Computed values

Crystal; Space group; Case; Functional; Remark; Result
PuOBr; P4/nmm, #129; (100) face, 8.1 Å thick; HSEsol; doubtful: it includes the strain energy of another functional's geometry; surface energy 0.56 J/m²
CaV2O5; P2_1/m, #11; Ag_V, 1-in-8 replacement; r2SCAN+rVV10; -; "net spin moment of the cell 2 μB; largest spin moment on one atom 0.747 μB"